DFT (r2SCAN) run on c-BN, Sr_B center finished: distance between Sr and its nearest neighbor N in the 0 charge state = 1.98 Å, distance of the Sr atom from the lattice site, charge 0 = 0.18 Å, distance between Sr and its nearest neighbor N in the -1 charge state = 2.01 Å, distance of the Sr atom from the lattice site, charge -1 = 0.03 Å